According to evGW0@PBEsol, BrTeY (Pmmn) (-1% biaxial strain in the (001) plane) has a calculated smallest direct gap of 2.499 eV.